Simulation summary

We ran optB88-vdW on BaSrCuGe(11-20) surface (R3m) (10.8 Å thick film) and found that its density of states within about 0.2 eV of the Fermi level is 0.673 states/eV per atom. We ran MACE-MPA-0 (machine-learned potential) on a neutral Ni antisite on the Rh site (next to 2 Ni and 10 Rh) in Rh3Ni (Pmmm) (supercell of 32 atoms, under rhodium-rich conditions) (remark: doubtful: the cells may differ in a second way, such as a distortion that only some of them made, so their differences needn't come from the stated change) and found that its formation energy is 0.0 eV. When Ba6Os2N6O (R-3) is calculated with HISS (remark: doubtful: the cell isn't fully relaxed), the density of states within about 0.4 eV of the Fermi level is 0.304 states/eV per atom, the spin polarisation near the Fermi level is 60.98 % and the largest spin moment on one atom is 0.531 μB. We ran B3LYP on a neutral Ba monovacancy (9-fold site) in Ba3Mg2Cu2Sb4 (P-3m1) (supercell size: 44 atoms) (remark: doubtful: the k-mesh, or the interpolation on it, may be too coarse) and found that its calculated widest gap near the Fermi level is 0.650 eV. We ran PET-OMat-S (machine-learned potential) on UPdSn(10-10) surface (P63/mmc) (17.0 Å thick film) and found that its surface energy is 1.0 J/m2. When an In-on-Sb substitution in famatinite (Cu3SbS4) (substituted fraction x = 1/4) is calculated with PBEsol, the substitution energy is -1.1 eV. We ran MACE-MPA-0 (machine-learned potential) on Rh2MoWO10 (Pmm2) and found that its volume is 12 Å³/atom. When Ti4CO5 (C2/m) is calculated with PBEsol, the volume is 11 Å³/atom. We ran PET-OMat-S (machine-learned potential) on Sc4Ir3RhPt4Zn4 (P-43m) and found that its shear modulus (Hill average) is 36.19 GPa, its Young's modulus (Hill average) is 101.0 GPa, its highest zone-centre vibration of the computed cell is 290.0 cm⁻¹, its energy of mixing from ScRhPtZn and ScIrPtZn in the F-43m structure is 0.033 meV/atom and its Poisson's ratio (Hill average) is 0.395. When a sheet of VTeI (P21/m) (1 layer) is calculated with r²SCAN+D3(BJ), the cleavage energy is 0.3 J/m2. When Hf4ZnGeC2 (P-6m2) is calculated with r²SCAN, the density of states within about 0.4 eV of the Fermi level is 0.374 states/eV per atom. We ran HSE06 on Ti3TaNb2GeSi2 (Amm2) and found that its formation energy is -0.7 eV/atom. We ran r²SCAN on a neutral P monovacancy in SrPt3P (Pm) (pure-element reservoirs, 30-atom supercell) and found that its formation energy is 2.4 eV. We ran r²SCAN+rVV10 on neutral interstitial H in V2NbMoTe8 (Pmm2) (supercell size: 24 atoms) and found that its largest shift of a host atom is 0.090 Å. We ran r²SCAN on SrCuP(11-20) surface (P-6m2) (18.2 Å thick film) and found that its surface energy is 1.0 J/m2. When a neutral Mn monovacancy (next to 4 Ge and 8 Mn) in ordered Mn3Ge0.5Si0.5 (P4/mmm) (pure-element reservoirs, 32-atom supercell) is calculated with r²SCAN+rVV10 (remark: doubtful: the cells may be in different spin or electronic states, so their differences needn't come from the stated change), the formation energy is 1.4 eV. We ran HSE06 on 1T-tantalum disulfide and found that its density of states within about 0.4 eV of the Fermi level is 0.394 states/eV per atom. We ran PBEsol on a neutral Cs interstitial in Cs2MgCdP2 (P-4m2) (pure-element reservoirs, 24-atom supercell) and found that its formation energy is 3.5 eV. We ran HSE06 on an Ag-on-Cd substitution in Cu2CdGeS3Se (Cm) (substituted fraction x = 1/4) and found that its calculated widest gap near the Fermi level is 1.394 eV and its calculated gap between filled and empty levels is 0.000 eV. We ran r²SCAN on the (100) surface of Mn4CuO8 (C2/m) (7.6 Å film) and found that its largest spin moment on one atom is 4.029 μB. We ran PBEsol+DMFT on CrFeRh14 (P4/mmm) and found that its largest lasting moment of a d shell in the paramagnet is 2.415 μB and its largest instantaneous moment of a d shell is 2.750 μB. We ran r²SCAN on the (001) surface of Ti2NiP (P21/m) (12.9 Å film) and found that its mean distance to the nearest neighbour is 2.351 Å, its distance between the film's outermost nuclei is 11.36 Å and its shortest distance between two atoms is 2.211 Å. When the (110) surface of RuPt (P4/mmm) (7.6 Å film) is calculated with vdW-DF-cx, the work function is 5.6 eV. We ran PET-OMat-S (machine-learned potential) on Mg substituting for Ti in NiAs-type TiSe (P63/mmc) (1 in 18) and found that its substitution energy is 0.6 eV. When AgHg2GaS4 (I-42m) is calculated with PET-OMat-S (machine-learned potential), the formation energy is -0.3 eV/atom. When the (110) surface of SrV3O8 (C2/m) (9.3 Å film) is calculated with HISS, the ionization potential is 7.4 eV. We ran HSE06 on a neutral Ge vacancy in V7Ge (I4/mmm) (32-atom cell) and found that its density of states within about 0.4 eV of the Fermi level is 0.855 states/eV per atom. When TiSiO4 (titanium orthosilicate) (F-43m) is calculated with r²SCAN+D3(BJ), the formation energy is -3.1 eV/atom. We ran PBEsol on Sc5HfN6(010) surface (C2/m) (4.7 Å thick film) and found that its work function is 2.8 eV. When Nb2VGa3F18 (P-1) is calculated with TM (remark: doubtful: it includes the strain energy of another functional's geometry), the formation energy is -2.7 eV/atom. When KBiTe2(10-10) surface (R-3m) (7.8 Å thick film) is calculated with LDA (remark: doubtful: it includes the strain energy of another functional's geometry), the surface energy is 0.5 J/m2. We ran r²SCAN on CaCuPtGe2(100) surface (I-4m2) (8.4 Å thick film) and found that its density of states within about 0.2 eV of the Fermi level is 0.449 states/eV per atom.